First-principles data

BaSr3O4 [P63/mmc] was studied in rigid-ion Morse (force field), where its energy of mixing from BaO and SrO in the P63/mmc structure equals 29.56 meV/atom. Within HSE, GaAlSe3 [R3c] is found to have a calculated band gap of 0.94 eV. Within HSE, ordered WSi₀.₅Ge₀.₅ [P2/m] is found to have a bulk modulus of 223 GPa. CaMgSe₂ [P4/mmm] was studied in GGA-PBEsol, where its hole mass (harmonic mean over directions) equals 0.313 m_e, its shear modulus (Hill average) equals 37.17 GPa, its Young's modulus (Hill average) equals 91.63 GPa, its elastic constant C11 equals 105.3 GPa and its elastic constant C12 equals 40.94 GPa. Ir₃NiSi₂ [P4̄m2] was studied in GGA-PBEsol, where its resistivity times mean free path, ρλ (in the basal plane) equals 7.402 10⁻¹⁶ Ω m², its resistivity times mean free path, ρλ (along c) equals 8.537 10⁻¹⁶ Ω m², its Poisson's ratio (Hill average) equals 0.363, its longitudinal speed of sound in a polycrystal equals 5.080 km/s, its transverse speed of sound in a polycrystal equals 2.356 km/s and its elastic Debye temperature equals 327.3 K. Within r²SCAN+SOC, Y₂Au₃Zn [R3̄m] is found to have a density of states within about 0.2 eV of the Fermi level of 0.622 states/eV per atom. Within MACE-MPA-0 (machine-learned potential), LaBiAl₂O₆ [R3] (biaxially strained by +3% in the (0001) plane) is found to have an energy relative to the unstrained cell of 23.69 meV/atom and a mean in-plane stress, positive in tension of 10.63 GPa. Within MS-PBEl, ScPt₂In [P4/mmm] is found to have a density of states within about 0.2 eV of the Fermi level of 0.401 states/eV per atom.